With transition-state theory on ωB97M-V//r2SCAN+rVV10, we obtain for the reaction OH* + phenol → OPh* + H2O on amorphous SiO2 with 4.1 OH per nm² (1.45 nm² cell, gas at 10 Pa) (remark: not checked against measurements; one patch of a glass that a learned potential made; the slab has a lower form) a Arrhenius activation energy of desorption of the gaseous product (250 °C) of 0.44 eV and a log10 of the rate constant of desorption of the gaseous product in s⁻¹ (250 °C) of 11.4.

With HSE06, we obtain for the Zn–H complex (Zn_In–H_i) in bixbyite In2O3 [Ia-3] (charge +1, spin 1/2, on the In site with 6 O at a mean 2.19 Å, about C1 symmetry, nucleus: In with 6 O at 2.12 to 2.27 Å, 2.27 Å from the atom with the most spin) (remark: the isotropic part lacks core polarization) a principal ¹¹⁵In hyperfine value (smallest in size) of -48.0 MHz, a principal ¹¹⁵In hyperfine value (middle in size) of -50.0 MHz and a principal ¹¹⁵In hyperfine value (largest in size) of -55.4 MHz.

With r2SCAN+rVV10, we obtain for a polar Pca2_1 Hf0.5Zr0.5O2(001) slab between the (110) faces of two molybdenum electrodes shorted together (8 cation planes thick, ordered alloy, bcc Mo strained to fit the film, abrupt single-domain model, polarization counted from cubic fluorite, with Y in place of all the outermost cations and 1/2 O removed for each outermost cation at its top interface, polarized toward the top interface, at the interface that the polarization points toward) (remark: not checked against measurements; the film reconstructed here) an areal density of contacts from the film's O to the electrode's Mo of 11.4 per nm², a shortest length of contacts from the film's O to the electrode's Mo of 2.14 Å, a mean length of contacts from the film's O to the electrode's Mo of 2.20 Å, an areal density of contacts from the film's Y to the electrode's Mo of 31.6 per nm², a shortest length of contacts from the film's Y to the electrode's Mo of 2.93 Å and a mean length of contacts from the film's Y to the electrode's Mo of 3.48 Å.

With r2SCAN with spin–orbit coupling + Boltzmann transport with a constant mean free path, we obtain for ReSi [P213] (r2SCAN structure) (remark: not checked against measurements) a transverse orbital magnetoresistance Δρ/ρ (averaged over three axes, with field times mean free path at 100 T nm) of 0.91 %, a transverse orbital magnetoresistance Δρ/ρ (averaged over three axes, with field times mean free path at 1000 T nm) of 32 %, a longitudinal orbital magnetoresistance Δρ/ρ (averaged over three axes, with field times mean free path at 100 T nm) of 0.33 % and a longitudinal orbital magnetoresistance Δρ/ρ (averaged over three axes, with field times mean free path at 1000 T nm) of 8.8 %.

With r2SCAN+rVV10, we obtain for a shorted ferroelectric capacitor with P4mm PbTiO3(001) meeting the terminal Ru plane of RuAl(001) at both interfaces (17 cation planes with PbO outermost, RuAl (structure type CsCl) strained to the film's in-plane cell, sharp-interface monodomain model, planes indexed across the film from the tail to the head of P) (remark: not checked against measurements; the electrode is strained by up to 8.0%) a mean cation Bader charge in cation plane 7 of 1.42 e, a mean cation Bader charge in cation plane 8 of 2.28 e, a mean cation Bader charge in cation plane 9 of 1.42 e, a mean cation Bader charge in cation plane 10 of 2.28 e, a mean cation Bader charge in cation plane 11 of 1.42 e and a mean cation Bader charge in cation plane 12 of 2.28 e.

With r2SCAN, we obtain for an O atom (bonded to 2 Ga and 1 Zn; 2.50 Å from the defect) at interstitial H (charge -1; as a hydroxyl; nearest metals Zn at 2.5 Å, In at 2.8 Å, Ga at 2.9 Å, In at 2.9 Å and Ga at 3.5 Å) in low-density amorphous structure of InGaZnO4 at 4.75 grams per cubic centimetre (remark: not checked against measurements; a learned potential made the glass; it may ionize in a larger cell; metals trap two of the electrons, and in HSE06 such forms are almost never as stable as charge +1; includes a lasting rearrangement of the glass; without the cell's charged background, about 0.2 eV higher per unit of positive charge; with the core hole its sign may differ) an initial-state O 1s binding-energy shift (relative to its element's mean in the defect-free film) of -0.08 eV and an initial-state O 1s binding-energy shift (relative to the same atom without the defect) of 0.31 eV.

Calculations on HfF4 + SiH2Cl2 → HfClF3 + SiH2ClF (gas-phase ligand exchange) with transition-state theory with Eckart tunneling on PBE0-D3(BJ)//ωB97X-D3(BJ) (remark: not checked against measurements) yield a log10 of the rate constant in cm³ molecule⁻¹ s⁻¹ (100 °C, high-pressure limit) of -18.8, a log10 of the rate constant in cm³ molecule⁻¹ s⁻¹ (200 °C, high-pressure limit) of -17.9, a log10 of the rate constant in cm³ molecule⁻¹ s⁻¹ (300 °C, high-pressure limit) of -17.2 and a log10 of the rate constant in cm³ molecule⁻¹ s⁻¹ (400 °C, high-pressure limit) of -16.7.

With HISS, we obtain for a near-interface Ga dangling bond backed by three N, SiO2 on the polar faces of GaN (0.7 Å into the GaN from interface 1, the Ga face, (0001), of GaN against SiO2, total charge 0, reaction: Ga-H + H2O → Ga-OH + H2) (remark: one path at one site in one model; the molecule starts bonded to another atom; an end point may not be fully relaxed; not checked against measurements) an energy of the initial state relative to the neutral passivated site alone and H2O in the gas of -1.80 eV.

Calculations on the gas-phase electron-impact dissociative ionization ScCl3(AsH3) + e⁻ → Cl⁺ + ScCl2(AsH3) + 2e⁻ with r2SCAN-D4//ωB97X-D3(BJ) (remark: not checked against measurements) yield a thermochemical threshold energy at 0 K of 18.35 eV.

Calculations on Hf0.5Zr0.5O2 (Pca2₁) doped with Ce at 6.25% of the cation sublattice (+2% biaxially strained (111) film, disorder represented by a single Hf15Zr15Ce2O64 SQS, concerted polarization flip via Pbcm as the oxygens pass between cations from one side of their plane to the other) with HSE06 on r2SCAN+rVV10 geometries (remark: not checked against measurements) yield a switching barrier of 190.7 meV per formula unit.

With HSE06, we obtain for substitutional Cu on the Hf site (Cu_Hf) in ordered Hf0.5Zr0.5O2 [Pc] (overall spin moment 3 μB when the defect charge is 0, 2 μB when it is -1) (remark: the same atoms are lower as another defect; the spin is unsure; such values missed their lab check) a relaxation energy (charge 0, from the geometry of charge -1) of 1.11 eV, a Huang Rhys factor (charge 0, from the geometry of charge -1) of 35, an effective phonon energy (charge 0, along the 0/-1 configuration coordinate) of 27 meV, a relaxation energy (charge -1, from the geometry of charge 0) of 1.17 eV, a Huang Rhys factor (charge -1, from the geometry of charge 0) of 34 and an effective phonon energy (charge -1, along the 0/-1 configuration coordinate) of 29 meV.

Calculations on Rh2CaGe2 [I4/mmm] (structure optimized with r2SCAN) with LAK yield a ballistic conductance per area (across the (001) plane) of 0.486 ×10¹⁵ S/m², a ballistic conductance per area (across the (100) plane) of 0.368 ×10¹⁵ S/m², a ballistic conductance per area (across the (110) plane) of 0.368 ×10¹⁵ S/m², a ballistic conductance per area (across the (101) plane) of 0.392 ×10¹⁵ S/m² and a ballistic conductance per area (across the (111) plane) of 0.376 ×10¹⁵ S/m².